Calculations on an isolated sheet of Hf1 Te2 with MACE-MPA-0 (machine-learned potential) yield a lowest q = 0 optical phonon frequency ν_opt (minus sign if imaginary) of 96.11 cm^-1.
With DFT-LDA, we obtain for ordered In₀.₇₅Ga₀.₂₅Sb (space group P-43m) (remark: doubtful) a lowest q = 0 optical phonon frequency ν_opt (minus sign if imaginary) of 41.17 cm^-1.